## SiO2 on Si0.75Ge0.25(110) strained to Si, Si dangling bond (backed by three Si, a centre of the Pb family) near the interface, 0.9 Å into the Si0.75Ge0.25 from interface 1, total charge 0, reaction: Si• + NH3 → Si-NH2 + H
HISS results
remark: one path at one site in one model; the bonds that change differ from those named; the released atom ends up bonded, not free; not checked against measurements
energy of the transition state relative to the neutral dangling bond alone and NH3 in the gas: 1.13 eV

## silicon dangling bond backed by one germanium, one oxygen and one silicon atom near the interface of HfO₂/SiO₂ on Si₀.₅Ge₀.₅(001) strained to the silicon lattice, 0.7 Å into the Si0.5Ge0.5 from interface 1, the upper (001) face of Si0.5Ge0.5 against SiO2, total charge 0, reaction: Si• + NH3 → Si-NH2 + H
HISS results
remark: one path at one site in one model; the released atom ends up bonded, not free; more than one step, with one saddle converged; not checked against measurements
energy of the transition state relative to the neutral dangling bond alone and NH3 in the gas: 1.24 eV

## an As dangling bond (backed by two Ga and one In) near the interface of Al2O3 on In0.5Ga0.5As(110), 1.0 Å into the In0.5Ga0.5As from interface 1, the upper (110) face of In0.5Ga0.5As against Al2O3, total charge 0, reaction: As• + NH3 → As-NH2 + H
RPBE results
remark: one path at one site in one model; the released atom ends up bonded, not free; an end point may not be fully relaxed; more than one step, with one saddle converged; not checked against measurements
energy of the transition state relative to the neutral dangling bond alone and NH3 in the gas: 2.89 eV